Formula; Symmetry; Case; Theory; Remark; Result
wurtzite aluminum nitride; #186; H_i-B_Al pair, charge 0, spin 1/2, about Cs symmetry, nucleus: Al with 4 N at 1.88 to 1.92 Å and 1 B at 2.46 Å, 2.46 Å from the atom with the most spin, mean of 2 alike; PBEsol on HSE06 geometries; "this charge is never the stable one; the isotropic part lacks core polarization"; "²⁷Al Fermi contact coupling A_iso 0.56 MHz; axial part b of the aluminum-27 hyperfine interaction (A∥ = A_iso + 2b) 4.83 MHz"
NiSi2; Fm-3m; H trapped at a vacancy of Ni, H next to 2 Si; r²SCAN; -; "smallest ħω of the three localized H modes in a rigid host lattice 58 meV; energy quantum of the second-highest of the three localised hydrogen vibrations with the host held fixed 111 meV; ħω_max of the three H modes (fixed host) 160 meV"
amorphous SiO2 with 4.1 OH/nm²; -; "band of the bend of OH bonded to Si (mixed with the Si-O stretch of OH bonded to Si; motion of the slab's own bonds; one mode per cell) at the reacting site after the step O-H* + SiHCl3 → O-SiHCl2* + HCl, 1.5 nm² per periodic cell"; rev-vdW-DF2; "such values missed their lab check in r2SCAN+rVV10; one small patch, and a learned potential made the glass; the product may have lower forms"; harmonic frequency 882 cm^-1
Zr(NMe2)4 adsorbed on Si0.5Ge0.5(100)-(2×1), with one Cl on each dimer atom; -; coverage 0.82 per nm², intact; r²SCAN+rVV10; "the gap nearly closes, so it's sensitive to the cell and method; one random arrangement of the alloy; at best metastable, as a reacted form is lower in r2SCAN+rVV10"; "sum of the net atomic Bader charges over the adsorbate 0.07 e; change in vacuum level on adsorption -0.23 eV"
ordered Hf0.5Zr0.5O2; #7; H_i-Si_Hf pair, polar orthorhombic phase, Hf and Zr in alternate (001) planes, charge 0, spin 1/2, about C1 symmetry, nucleus: Si with 3 O at 1.64 to 1.66 Å, part of the defect and with the most spin; r²SCAN on HSE06 geometries; this charge is never the stable one; net spin within the atom's Voronoi cell 0.388 electrons
Re_4 on β-Si3N4(10-10) (4.5 NH2 nm⁻² and 4.5 NH nm⁻²); -; no chemical reaction with the support; r²SCAN+rVV10; "this method missed its lab check; may include a change of the surface itself; rests on an intact structure that is metastable against reacting with the surface"; E_upright/heaped − E_flat -0.68 eV
atomic N adsorbed on fluorinated rutile GeO2(110), with 5.6 terminal F and 5.6 bridging F per nm²; -; coverage 0.93 per nm², reacted: NF (with F from the surface, on Ge); ωB97M-V//r²SCAN+rVV10; "not checked against measurements; depends on the slab's thickness; other products may be lower"; E_ads for reactive adsorption from the gas phase (negative if exothermic) -0.22 eV
one Se atom on suspended monolayer hexagonal BN with a single B vacancy, its 3 rim atoms substituted with O; -; at the transition state for permeation; r²SCAN+rVV10; bonds of the sheet break open; "vertical distance from the central plane of the sheet 0.70 Å; Bader charge q on the Se atom 0.01 e; on-site magnetic moment of Se within the PAW radius 0.00 μ_B; distance d(Se–O) from the guest Se to the sheet's closest O 1.87 Å; distance d(Se–B) from the guest Se to the sheet's closest B 1.91 Å; largest sheet-atom displacement 1.48 Å"
Si(100)-(2×1):F with one F per dimer Si atom; -; recoil ejection of SiF from the surface, 1.18 nm² cell at 0 K, SiF group kicked as a whole at 50° from the outward normal and a random open azimuth, 3 Si-Si bonds to the surface, its Si 1.51 Å below the highest atom; r²SCAN molecular dynamics; not checked against measurements; "residual outward E_trans of escaped SiF2 (est., E_recoil = 8.608 eV) 0.59 eV; residual outward E_trans of escaped SiF2 (est., E_recoil = 10.91 eV) 1.37 eV; residual outward E_trans of escaped SiF2 (est., E_recoil = 14.04 eV) 2.15 eV"
solid ZrF4; C2/c; etch reaction ZrF4(s) + 2 PEt3(g) → ZrF4(PEt3)2(g); rev-vdW-DF2//r²SCAN+rVV10; only r2SCAN+rVV10 has a lab check's verdict; overall energy of reaction per atom etched 0.30 eV
the reaction Ru(cymene)(chd)* → Ru(cyclo[C(CH(CH2)(CH3))CHCHC(CH3)CHCH])(chd)* + H* on Ru(10-15) precovered with 5.9 CO per nm²; -; 1.69 nm² cell, chd: 1,3-cyclohexadiene, cymene: p-cymene; harmonic transition-state theory on r²SCAN+rVV10//rev-vdW-DF2; "the same calculation in rev-vdW-DF2 missed its lab check on clean surfaces' barriers; an adsorbate's ring lies on the surface, and has nearly left its metal; may be too fast, as any rise to the separated fragments isn't counted"; "log10 of the forward rate constant in s⁻¹ at 200 °C 5.9; log10 of the forward rate constant in s⁻¹ at 300 °C 7.1; log10 of the forward rate constant in s⁻¹ at 400 °C 7.9"
Zn impurity in the Σ5 (001) twist GB of fcc Ir; -; replacing Ir at the most open boundary site, coverage of one solute atom per 0.74 nm²; r²SCAN; this method missed its lab check; segregation energy from substitutional solution in bulk iridium (negative when the solute is bound) -0.33 eV
a-InGaZnO (In:Ga:Zn = 4:2:3); -; "O atom (bonded to 2 In and 2 Zn; 3.34 Å from the defect) at an O vacancy with one H 2.2 Å away (charge -1; as H on metal; the missing O was bonded to 2 In and 2 Ga; the metals nearest to the vacant site are In at 1.5 Å, Zn at 1.7 Å, In at 2.3 Å, Ga at 2.8 Å and Ga at 3.7 Å)"; r²SCAN; "such values missed their lab check; a learned potential made the glass; metals trap two of the electrons, and in HSE06 such forms are almost never as stable as charge +1"; "¹⁷O NMR quadrupolar coupling parameter C_Q -1.66 MHz; electric field gradient asymmetry parameter 0.76"
O vacancy near the SiO2/Si0.75Ge0.25(001) interface, with Si0.75Ge0.25 strained to Si; -; 5.7 Å into the amorphous SiO2 from interface 1, total charge 0, reaction: Si-Si + HCl → Si-Cl + H-Si; r²SCAN+rVV10 + transition-state theory with a kT/h prefactor; "one path at one site in one model; an end point may not be fully relaxed; may include a change elsewhere in the stack; more than one step, with one saddle converged; not checked against measurements"; "log10 k_r (s⁻¹, ZPE-corrected, T = 125 °C) -19.2; log10 k_r (s⁻¹, ZPE-corrected, T = 400 °C) -5.8"
wurtzite zinc oxide; #186; N_O-Cu_Zn pair, charge -1, spin 1/2, about C3v symmetry, nucleus: Cu with 1 N at 1.87 Å and 3 O at 2.04 Å, part of the defect and with the most spin; PBEsol on HSE06 geometries; -; net spin within the atom's Voronoi cell 0.515 electrons
BP (space group F-43m) doped with Si to 2.7×10²¹ cm⁻³ (6.25% substitution of P); -; periodic arrangement of neutral dopant atoms, cell size and shape as in the undoped r2SCAN bulk; r²SCAN; not checked against measurements; "mean lattice strain Δa/a on cell relaxation 0.144 %; doping-induced linear strain coefficient β (ε = βN) 0.54 Å³; theoretical ΔE_g from dopant-induced strain only 0.006 eV"
gaseous MoCpH; -; name: (cyclopentadienyl)hydridomolybdenum; binary-encounter-Bethe (BEB) theory on G0W0 levels//ωB97X-D3(BJ); "not checked against measurements; a ground state's spin is unsure"; "total ionization cross section at an incident electron energy of 50 eV 19.0 Å²; total ionization cross section at an incident electron energy of 70 eV 19.6 Å²; total ionization cross section at an incident electron energy of 100 eV 18.7 Å²; total ionization cross section at an incident electron energy of 200 eV 14.5 Å²; total ionization cross section at an incident electron energy of 500 eV 8.42 Å²; total ionization cross section at an incident electron energy of 1000 eV 5.08 Å²"
GaAl3P4; P-43m; Na on Ga's site, an ordered alloy; HSE06; -; "shortest Na–P bond length, q = +1 2.70 Å; displacement of Na from the lattice site in charge state +1 0.10 Å; shortest Na–P bond length, q = 0 2.62 Å; displacement of Na from the lattice site in charge state 0 0.23 Å; shortest Na–P bond length, q = -1 2.59 Å; displacement of Na from the lattice site in charge state -1 0.18 Å"
reaction Si3H8* → SiH3SiHSiH3* + H* on Si-terminated MnP-type RhSi(011) (axes b < a < c) precovered with 4.4 PF3 per nm²; -; slab cell with a surface area of 1.58 nm²; RPBE//rev-vdW-DF2; "not checked against measurements; it may split as it lands; an adsorbed state may be short-lived"; ΔE of reaction with adsorbates at infinite separation 1.47 eV
single aluminum adatom on tantalum (110) subjected to 1.5% in-plane biaxial compression; -; -; RPBE; the same calculation in r2SCAN+rVV10 missed its lab check on metal adatoms; adatom adsorption energy, E_ads = E(slab+atom) − E(slab) − E(atom) -3.333 eV
the aqueous conversion of [Sb(C4H4O6)(OH)4]⁻ (octahedral, singlet, ligand bound by 1 alcohol O and 1 carboxyl O, protonated at alcohol O and carboxyl O) to [Sb(C4H3O6)(OH)3]⁻ (octahedral, singlet, ligand bound by 1 alcohol O and 2 carboxyl O, protonated at alcohol O); -; "balanced by liquid water; ligand, in any protonation state: L-tartrate"; ωB97M-V/SMD//B3LYP-D4 with 12 explicit outer waters and a learned potential's vibrations; "not checked against measurements; unsure by about 10 kJ/mol"; change in standard Gibbs free energy at 25 °C 22.0 kJ/mol
a-InGaZnO (In:Ga:Zn = 3:1:1); -; O atom (neighbours In at 2.06 Å (which has 5 O), In at 2.12 Å (6 O), In at 2.17 Å (7 O)), defect-free, melt-quenched sample 7, broadened by 1 eV, energy scale aligned to the experimental peak of ZnO; r²SCAN with a full core hole; "not checked against measurements; a learned potential made the glass"; "O K-edge σ_abs at peak 1 of 2 1.21 Mb; O K-edge XANES peak height (absolute cross section, 2nd of 2 peaks) 0.70 Mb"
hexagonal lanthanum oxide; -; Sr_La-Hf_La pair, spin-1/2 center with charge +1 and roughly C1 symmetry; HSE06; a lower, rearranged state exists; "total spin-up minus spin-down population of the Hf atoms -0.01 electrons; total spin-up minus spin-down population of the La atoms -0.01 electrons; total spin-up minus spin-down population of the O atoms 1.02 electrons; total spin-up minus spin-down population of the Sr atoms 0.00 electrons"
half-monolayer (2×1) phase of O in triply coordinated sites on Mo(110); -; Mo atom (bonded to O and 4 Cl, and to O of the surface) of intact adsorbed MoOCl4, areal coverage of 0.89 per square nanometer; PBEsol ΔSCF on r²SCAN+rVV10 geometries; "not checked against measurements; partly dissociated, with a bond stretched by over 18%; at best metastable, as a reacted form is lower; about the mean of a spin-split line; less sure for a transition metal in a compound"; Mo 3d5/2 CLS after adding the surface's pre-adsorption work function (ref. Mo bonded to O and 4 Cl in MoOCl4 gas) -5.56 eV
C (carbon); #227; S_C-N_C pair, charge 0, spin 1/2, about Cs symmetry, nucleus: C with 4 C at 1.53 to 1.58 Å, 2.95 Å from the atom with the most spin, mean of 2 alike; DD-PBE0 on HSE06 geometries; this charge is never the stable one; "A_iso(¹³C) 51.0 MHz; anisotropic ¹³C HFC A_aniso (A∥ = A_iso + 2A_aniso) 0.86 MHz; net spin within the atom's Voronoi cell 0.012 electrons"
iPrOH adsorbed on hydroxylated monoclinic HfO2(-111), with 2.3 terminal OH, 2.3 bridging OH and 2.3 H2O per nm²; -; coverage 0.76 per nm², intact; r²SCAN+rVV10; -; "deformation energy of the substrate 0.22 eV; E(adsorbate in adsorbed geometry) − E(relaxed free adsorbate) 0.06 eV; adsorbate-slab interaction energy, excluding deformation energies -1.58 eV; E_c^nl contribution to E_ads -0.33 eV"
chlorinated α-Al2O3(0001), with 5.1 terminal Cl and 5.1 bridging OH per nm²; -; "N atom (in C4H13N2Si; bonded to 2 C and Si, and to Al of the surface) of the adsorbed product of the step O-H* + SiH(NMe2)3 → O-SiH(NMe2)2* + HNMe2, coverage 0.73 per nm²"; PBEsol ΔSCF on r²SCAN+rVV10 geometries; "its lab check passed, but had no case like this; the product may have lower forms"; N 1s core ionization energy (relative to the vacuum level of the surface with no adsorbate, calibrated using one experimental peak) 406.70 eV
initially bare tetragonal SrTiO3(001), SrO-ended, after replacing 0.8 O per nm² by 2 F each; -; 1.21 nm² cell; r²SCAN+rVV10; -; "mean Bader charge per added fluorine atom bonded to 2 Sr -0.86 e; r(F-Sr), average bond length for added F atoms bonded to 2 Sr 2.375 Å"
bare anatase TiO2(101) slab; -; ordered monolayer of the carboxylic acid C12H24O3 (R-COOH → RCOO* + H*, R = 11-hydroxyundecyl, H* on a surface anion), surface density 3.45 molecules per nm², 2 in each cell; rev-vdW-DF2; not checked against measurements; "per-molecule reaction energy ΔE_r (from the uncoated surface and gaseous reactant, ΔE_r < 0 favorable) -2.16 eV; reaction energy per unit area relative to the uncoated surface and gas-phase molecules (negative = favorable) -7.4 eV/nm²"
BP (F-43m) with Ge on 1.56% of the P sites (6.7×10²⁰ cm⁻³); -; periodic array of neutral dopants, at the undoped r2SCAN lattice, no spin-orbit coupling; TASK on r²SCAN geometries; not checked against measurements; E_V − E_F (undoped host with the same number of holes in jellium) 0.260 eV
Mo(PF3)6 adsorbate on the Si termination of hexagonal MoSi2(10-11); -; -; detailed balance with unit sticking on optB88-vdW//rev-vdW-DF2; the same calculation in rev-vdW-DF2 missed its lab check on binding energies; "lg(k_des/s⁻¹) at T = 200 °C 10.8; lg(k_des/s⁻¹) at T = 300 °C 11.9; lg(k_des/s⁻¹) at T = 400 °C 12.7"
aqueous oxidation of the Ge-Ge bond of Ge(OGeH3)2(GeH3)-GeH3 (a cluster model of germanium under its native oxide) by H2O2; -; 3 additional explicit water molecules, 1 M etchant, stepwise oxidation; ωB97M-V/SMD//B3LYP-D4; "this method missed its lab check; ωB97M-V's barriers for Ge and SiGe are far above those from measured etch rates"; "gas-phase ΔE_el part of the activation Gibbs energy at 25 °C 1.8 kJ/mol; continuum solvation correction ΔΔG_solv to the free-energy barrier at 25 °C 64.8 kJ/mol; zero-point vibrational energy (ZPVE) contribution to the Gibbs energy of activation at 25 °C 2.9 kJ/mol; thermal enthalpy part of the Gibbs energy barrier at 25 °C -3.4 kJ/mol; −TΔS contribution to ΔG‡ at 25 °C 64.8 kJ/mol"